DFT results

* tetragonal LaTiSnO6 in I-4: r²SCAN (remark: doubtful: the cell and its end members may not have kept one structure) energy of mixing from LaTi2O6 and LaSn2O6 in the I-42m structure 6.890 meV/atom